{"compound": "Na₃La₃Sn₂Ge", "space_group": "Pmc2₁, #26", "method": "r2SCAN meta-GGA", "formation energy [eV per atom]": -0.60}
{"compound": "BaZnOTe", "space_group": "P3m1", "method": "HSEsol", "formation energy [eV per atom]": -1.77}
{"compound": "BeAlB₂", "space_group": "R3m, #160", "method": "r2SCAN meta-GGA", "formation energy [eV per atom]": 0.07}
{"compound": "Gd₂Zn₂O₂S₃", "space_group": "I4̄m2, #119", "method": "DFT (PBE)", "calculated band gap [eV]": 2.16}